| compound | space group | system | functional | remark | result |
|---|---|---|---|---|---|
| ErTi2Ga4 | #139 | - | OFR2 | doubtful | DOS within ~0.2 eV of E_F 1.248 states/eV per atom; spin polarization near E_F -41.88 % |
| CoAg3Au3In5 | #156 | - | N12 | - | formation enthalpy 0.11 eV per atom |
| ZrGaSn2 | #139 | - | PET-OMAD-S (machine-learned potential) | without LO-TO splitting | ω_max(Γ) 176 cm-1 |
| Cr2Se3 | P-31c | +1% biaxial strain in the (0001) plane | r2SCAN | - | total magnetic moment per atom 1.20 μB/atom |